Simulation summary

Crystal, Symmetry, Method, Result
Pd8Ga2Sn, "Immm, orthorhombic", r²SCAN, imaginary part of the dielectric constant due to interband transitions at 3 eV 8.8; imaginary part of the dielectric constant due to interband transitions at 5 eV 5.5
La7Ir5, "C2/m, monoclinic", r²SCAN, imaginary part of the dielectric constant due to interband transitions at 3 eV 16; imaginary part of the dielectric constant due to interband transitions at 5 eV 9.0
SbAs2P, Pm, r²SCAN+rVV10, imaginary part of the dielectric constant due to interband transitions at 3 eV 20; imaginary part of the dielectric constant due to interband transitions at 5 eV 14
Mg5Pt4Ag, "P4/mmm, tetragonal", r²SCAN, imaginary part of the dielectric constant due to interband transitions at 0.5 eV 78; imaginary part of the dielectric constant due to interband transitions at 0.75 eV 35; imaginary part of the dielectric constant due to interband transitions at 1 eV 25; imaginary part of the dielectric constant due to interband transitions at 1.25 eV 19; imaginary part of the dielectric constant due to interband transitions at 1.5 eV 18; imaginary part of the dielectric constant due to interband transitions at 2 eV 14
V2Ni9Pt, "P4/mmm, tetragonal", r²SCAN, imaginary part of the dielectric constant due to interband transitions at 0.5 eV 84; imaginary part of the dielectric constant due to interband transitions at 0.75 eV 105; imaginary part of the dielectric constant due to interband transitions at 1 eV 90; imaginary part of the dielectric constant due to interband transitions at 1.25 eV 58; imaginary part of the dielectric constant due to interband transitions at 1.5 eV 50; imaginary part of the dielectric constant due to interband transitions at 2 eV 41
MgCoP, "P4/nmm, tetragonal", r²SCAN, imaginary part of the dielectric constant due to interband transitions at 0.5 eV 72; imaginary part of the dielectric constant due to interband transitions at 0.75 eV 27; imaginary part of the dielectric constant due to interband transitions at 1 eV 14; imaginary part of the dielectric constant due to interband transitions at 1.25 eV 15; imaginary part of the dielectric constant due to interband transitions at 1.5 eV 13; imaginary part of the dielectric constant due to interband transitions at 2 eV 8.8
Y5Zn2Sn, "I4/mcm, tetragonal", r²SCAN, imaginary part of the dielectric constant due to interband transitions at 0.5 eV 64; imaginary part of the dielectric constant due to interband transitions at 0.75 eV 48; imaginary part of the dielectric constant due to interband transitions at 1 eV 43; imaginary part of the dielectric constant due to interband transitions at 1.25 eV 28; imaginary part of the dielectric constant due to interband transitions at 1.5 eV 18; imaginary part of the dielectric constant due to interband transitions at 2 eV 10
Hf2OsH2, "I4/mmm, tetragonal", r²SCAN, imaginary part of the dielectric constant due to interband transitions at 0.5 eV 39; imaginary part of the dielectric constant due to interband transitions at 0.75 eV 27; imaginary part of the dielectric constant due to interband transitions at 1 eV 17; imaginary part of the dielectric constant due to interband transitions at 1.25 eV 8.9; imaginary part of the dielectric constant due to interband transitions at 1.5 eV 9.0; imaginary part of the dielectric constant due to interband transitions at 2 eV 13
MgIr2Ga3, "Cmmm, orthorhombic", r²SCAN, imaginary part of the dielectric constant due to interband transitions at 0.5 eV 46; imaginary part of the dielectric constant due to interband transitions at 0.75 eV 17; imaginary part of the dielectric constant due to interband transitions at 1 eV 9.0; imaginary part of the dielectric constant due to interband transitions at 1.25 eV 6.3; imaginary part of the dielectric constant due to interband transitions at 1.5 eV 5.5; imaginary part of the dielectric constant due to interband transitions at 2 eV 4.6
Ta2BS, P63/mmc, r²SCAN, imaginary part of the dielectric constant due to interband transitions at 3 eV 11; imaginary part of the dielectric constant due to interband transitions at 5 eV 12
Pd5Pt, "Cmmm, orthorhombic", r²SCAN, imaginary part of the dielectric constant due to interband transitions at 0.5 eV 78; imaginary part of the dielectric constant due to interband transitions at 0.75 eV 56; imaginary part of the dielectric constant due to interband transitions at 1 eV 44; imaginary part of the dielectric constant due to interband transitions at 1.25 eV 36; imaginary part of the dielectric constant due to interband transitions at 1.5 eV 30; imaginary part of the dielectric constant due to interband transitions at 2 eV 18
TiRuIr6, P4/mmm, r²SCAN, imaginary part of the dielectric constant due to interband transitions at 3 eV 27; imaginary part of the dielectric constant due to interband transitions at 5 eV 8.9
Ca2Pt4Ga3Ge, "P-4m2, tetragonal", r²SCAN, imaginary part of the dielectric constant due to interband transitions at 3 eV 6.4; imaginary part of the dielectric constant due to interband transitions at 5 eV 6.3
CaCo2RhSi2, "Imma, orthorhombic", r²SCAN, imaginary part of the dielectric constant due to interband transitions at 0.5 eV 32; imaginary part of the dielectric constant due to interband transitions at 0.75 eV 30; imaginary part of the dielectric constant due to interband transitions at 1 eV 23; imaginary part of the dielectric constant due to interband transitions at 1.25 eV 22; imaginary part of the dielectric constant due to interband transitions at 1.5 eV 20; imaginary part of the dielectric constant due to interband transitions at 2 eV 17
CaMg2Cu4, "I4/mmm, tetragonal", r²SCAN, imaginary part of the dielectric constant due to interband transitions at 0.5 eV 53; imaginary part of the dielectric constant due to interband transitions at 0.75 eV 51; imaginary part of the dielectric constant due to interband transitions at 1 eV 53; imaginary part of the dielectric constant due to interband transitions at 1.25 eV 39; imaginary part of the dielectric constant due to interband transitions at 1.5 eV 25; imaginary part of the dielectric constant due to interband transitions at 2 eV 9.1
MgZrMn4, F-43m, r²SCAN, imaginary part of the dielectric constant due to interband transitions at 0.5 eV 87; imaginary part of the dielectric constant due to interband transitions at 0.75 eV 61; imaginary part of the dielectric constant due to interband transitions at 1 eV 49; imaginary part of the dielectric constant due to interband transitions at 1.25 eV 32; imaginary part of the dielectric constant due to interband transitions at 1.5 eV 29; imaginary part of the dielectric constant due to interband transitions at 2 eV 22
RhZnGa4, "I4/mcm, tetragonal", r²SCAN, imaginary part of the dielectric constant due to interband transitions at 0.5 eV 76; imaginary part of the dielectric constant due to interband transitions at 0.75 eV 67; imaginary part of the dielectric constant due to interband transitions at 1 eV 58; imaginary part of the dielectric constant due to interband transitions at 1.25 eV 27; imaginary part of the dielectric constant due to interband transitions at 1.5 eV 22; imaginary part of the dielectric constant due to interband transitions at 2 eV 16
La2MgRh4P3, "P-4m2, tetragonal", r²SCAN, imaginary part of the dielectric constant due to interband transitions at 0.5 eV 48; imaginary part of the dielectric constant due to interband transitions at 0.75 eV 32; imaginary part of the dielectric constant due to interband transitions at 1 eV 32; imaginary part of the dielectric constant due to interband transitions at 1.25 eV 25; imaginary part of the dielectric constant due to interband transitions at 1.5 eV 15; imaginary part of the dielectric constant due to interband transitions at 2 eV 15
TaFe4In, "F-43m, cubic", r²SCAN, imaginary part of the dielectric constant due to interband transitions at 0.5 eV 88; imaginary part of the dielectric constant due to interband transitions at 0.75 eV 60; imaginary part of the dielectric constant due to interband transitions at 1 eV 43; imaginary part of the dielectric constant due to interband transitions at 1.25 eV 30; imaginary part of the dielectric constant due to interband transitions at 1.5 eV 37; imaginary part of the dielectric constant due to interband transitions at 2 eV 23
Mg2Pd8Sb, Immm, r²SCAN, imaginary part of the dielectric constant due to interband transitions at 3 eV 9.7; imaginary part of the dielectric constant due to interband transitions at 5 eV 5.1
SnSbTe3, "P2_1/m, monoclinic", r²SCAN+rVV10, imaginary part of the dielectric constant due to interband transitions at 3 eV 26; imaginary part of the dielectric constant due to interband transitions at 5 eV 4.0
TmNi4In, "F-43m, cubic", r²SCAN, imaginary part of the dielectric constant due to interband transitions at 0.5 eV 121; imaginary part of the dielectric constant due to interband transitions at 0.75 eV 57; imaginary part of the dielectric constant due to interband transitions at 1 eV 53; imaginary part of the dielectric constant due to interband transitions at 1.25 eV 37; imaginary part of the dielectric constant due to interband transitions at 1.5 eV 29; imaginary part of the dielectric constant due to interband transitions at 2 eV 11
NbMoCr4, F-43m, r²SCAN, imaginary part of the dielectric constant due to interband transitions at 0.5 eV 77; imaginary part of the dielectric constant due to interband transitions at 0.75 eV 45; imaginary part of the dielectric constant due to interband transitions at 1 eV 39; imaginary part of the dielectric constant due to interband transitions at 1.25 eV 40; imaginary part of the dielectric constant due to interband transitions at 1.5 eV 40; imaginary part of the dielectric constant due to interband transitions at 2 eV 44
DyOsB4, "Pbam, orthorhombic", r²SCAN, imaginary part of the dielectric constant due to interband transitions at 3 eV 13; imaginary part of the dielectric constant due to interband transitions at 5 eV 12